Simulation summary

ScIn3N4 (scandium indium nitride) (P-43m) by DFT-LDA (remark: doubtful: it includes the strain energy of another functional's geometry) => E_f -0.58 eV atom⁻¹